First-principles data

Crystal, Space group, Case, Functional, Remark, Result
wurtzite AlN with 8.33% La on the cation sublattice, -, "(0001) film at -2% biaxial strain, one quasi-random Al44La4N48 cell, uniform polarization reversal through the layered hexagonal structure", r²SCAN, not checked against measurements, energy barrier for polarization reversal 538.2 meV per formula unit; energy difference between the reversed and initial states at fixed dopant positions 0.6 meV per formula unit; P_sp (half the switching charge along c) 136.4 μC/cm2
elementary step cyclo[C(C(CH)(CH3))CHCHC(CH3)CHCH]* + O* -> cyclo[C(C(CH)(CH3))CHCHC(CH2)CHCH]* + OH* on the Ru(10-11) surface, -, -, harmonic transition-state theory on r2SCAN+rVV10//rev-vdW-DF2, the same calculation in rev-vdW-DF2 missed its lab check on barriers, "log10(k_f/s⁻¹) at 200 °C, per site at unit coverages 3.0; log10(k_f/s⁻¹) at 300 °C, per site at unit coverages 4.7; log10(k_f/s⁻¹) at 400 °C, per site at unit coverages 5.9; log10 of the site-normalized backward rate constant in s⁻¹ at unit coverages, 300 °C 3.5"
Si30C10O55H30 model of organosilicate glass (SiCOH) with a methyl-to-silicon ratio of 1:3, -, "one He atom, at one cell's lowest site, centred 2.98 Å from the nearest atom of the undisturbed glass, closest contact He to O 2.99 Å, at rest", r2SCAN+rVV10, the glass is a bond-switching model, "ω_harm of the guest (highest mode, fixed host) 110 cm-1; 2nd highest harmonic vibrational wavenumber of the guest in the rigid glass 80 cm-1"
5-atom In cluster on α-cristobalite SiO2(101) at 4.9 F nm⁻², -, unreacted with the surface, r2SCAN+rVV10, this method missed its lab check, energy of the heaped or upright form less the flat-lying form -0.02 eV
"InGaZnO4 (amorphous, low density, 5.24 g/cm³)", -, "O atom (neighbours Ga at 1.84 Å (which has 4 O), In at 2.11 Å (5 O), In at 2.12 Å (4 O); 2.98 Å from the defect) at an O vacancy (charge +2; the missing O was bonded to 2 In and 2 Zn; nearest metals Zn at 2.3 Å, In at 2.5 Å, Zn at 3.1 Å, Ga at 3.3 Å and In at 3.3 Å), 1 eV broadening, energy scale calibrated to ZnO's measured peak", r2SCAN with half a core hole, such values missed their lab check; a learned potential made the glass, "photon energy at which the O K-edge absorption cross section first reaches 0.25 Mb 531.72 eV; center of gravity of the O K-edge absorption from 528 to 548 eV 538.38 eV; X-ray absorption peak energy E_p (O K edge, 1st of 3 peaks) 533.3 eV; energy of the 2nd of 3 maxima in the oxygen K-edge X-ray absorption spectrum 536.0 eV; energy of the 3rd of 3 absorption maxima at the oxygen K edge 544.0 eV"
the reaction CH3CHNHCH3* → CH3CNHCH3* + H* on Ni-terminated δ-Ni2Si(100) (axes b < a < c), -, -, harmonic transition-state theory on r2SCAN+rVV10//rev-vdW-DF2, the same calculation in rev-vdW-DF2 missed its lab check on barriers, "log10 of the forward rate coefficient in s⁻¹ at 200 °C 7.0; log10 of the forward rate coefficient in s⁻¹ at 300 °C 8.2; log10 of the forward rate coefficient in s⁻¹ at 400 °C 9.1; log10 of the site-normalized backward rate constant in s⁻¹ at unit coverages, 300 °C 8.6"
WO(OH)(a) → WO2(a) + H(a) on the W(110) facet, -, -, rev-vdW-DF2, this method missed its lab check, activation energy (E_a) relative to the adsorbed reactant state 0.68 eV
CuBi, Pmma, "r2SCAN structure, axes b < a < c", r2SCAN + SOC + Boltzmann transport with a constant relaxation time, "the same calculation in r2SCAN missed its lab check on Hall coefficients for a constant mean free path; without dispersion, so weakly bound layers or chains may lie too far apart; so anisotropic that a polycrystal's value can lie far from the mean", "ordinary R_H at 295 K (H ∥ a, low-field limit, negative if electron-like) -0.921 ×10⁻¹⁰ m³/C; ordinary R_H at 295 K (H ∥ b, low-field limit, negative if electron-like) -8.28 ×10⁻¹⁰ m³/C; normal Hall coefficient at 295 K in a weak magnetic field parallel to c (negative for n-type conduction) -0.169 ×10⁻¹⁰ m³/C; ordinary R_H at 295 K (low-field limit, directional average, negative if electron-like) -3.12 ×10⁻¹⁰ m³/C"
carbon-doped oxide (SiCOH) with two CH3 for every three Si (amorphous Si27C18O45H54 model), -, "reaction Si-O + HBr → Si-Br + H-O of one molecule with one Si-O bond, at one 1.62 Å bond picked as typical, with the attacked Si bonded to 4 O, and the leaving O to 2 Si at an angle of 139° to the bond, with the molecule beside it, before it reacts", r2SCAN+rVV10, the glass is a bond-switching model, net charge on the attacked Si by Bader partitioning 3.26 e; Bader charge of the leaving oxygen -1.65 e; AIM charge on the bromine atom from the reactant molecule -0.26 e; Bader charge q(H) of the transferred atom 0.25 e
gaseous Pt(CO)⁻, -, "doublet, anion of: carbonylplatinum", ωB97X-D3(BJ), -, zero-point energy E_ZP 0.190 eV
"amorphous multicomponent oxide with In, Ga and Zn cations in a mole ratio of 1:1:2", -, "O atom (bonded to 1 Ga and 2 Zn; 3.20 Å from the defect) at an O vacancy (charge +2; the missing O was bonded to 2 Ga and 1 Zn; nearest metals Zn at 1.9 Å, Ga at 2.2 Å, Zn at 2.5 Å, Zn at 2.6 Å and Ga at 2.9 Å)", r²SCAN, such values missed their lab check; a learned potential made the glass; includes a lasting rearrangement of the glass, ¹⁷O NMR quadrupolar coupling parameter C_Q 5.32 MHz; asymmetry η_Q of the quadrupole coupling tensor 0.67
short-circuited TaN(111)/Zn0.67Mg0.33O(0001)/TaN(111) capacitor with a wurtzite film and N-terminated electrodes, -, "8 cation planes thick, ordered alloy with zigzag chains of the rarer cation, rock-salt TaN strained to fit the film, abrupt single-domain model", PBEsol with a finer k-mesh on r2SCAN+rVV10 geometries, "the same calculation in r2SCAN+rVV10 missed its lab check; an electrode reconstructed; sensitive to the k-mesh; carriers spilled into the film in r2SCAN+rVV10, so barriers and fields reflect a pinned band edge, not the interface; includes any change in the interface's bonding", ΔΦ_B for electrons (P away from electrode − P toward electrode) -0.43 eV
dissociation of IrI4 into IrI3 and I in the gas phase, -, -, PBE0-D3(BJ)//ωB97X-D3(BJ), not checked against measurements; a ground state's spin is unsure, energy required to break the bond at T = 0 K 2.07 eV
the gas-phase addition WOF4 + SiH2Cl2 → W(SiH2ClO)ClF4, -, -, CCSD(T)//ωB97X-D3(BJ), "not checked against measurements; its basis overbinds saddles with such heavy atoms, so the barrier is probably too low", enthalpic barrier at 298 K from infinitely separated reactants along the singlet reaction path 88.4 kJ mol⁻¹
bond cleavage in gaseous WCl2⁻ yielding WCl⁻ and a neutral Cl atom, -, -, ωB97M-V//ωB97X-D3(BJ), not checked against measurements; a ground state's spin is unsure, 0 K dissociation energy 5.02 eV
reaction Al(N(CH3)2)3(g) + Ir(CH2CHCH2)(CO)3(g) → IrAl(s) + 3 CH3NCH2(g) + 3/2 C2H4(g) + 3 CO(g) + H2(g), -, -, optB88-vdW//rev-vdW-DF2, "this method missed its lab check, putting depositions too far uphill", ΔE_rxn (electronic) 4.60 eV; reaction free energy at 200 °C with each gas at 1 bar -0.63 eV; reaction free energy at 300 °C with each gas at 1 bar -1.58 eV; reaction free energy at 400 °C with each gas at 1 bar -2.52 eV